DFT results

[r²SCAN+rVV10] Al adatom (single) on Al(111), top layer Al_3Ti in composition (remark: the added element's arrangement is assumed): distance to the nearest Al atom (at the easiest hop's saddle) = 2.62 Å, height above the clean surface's outermost atom (at the easiest hop's saddle) = 1.92 Å, magnitude of its Hirshfeld spin moment (at the easiest hop's saddle) = 0.00 μB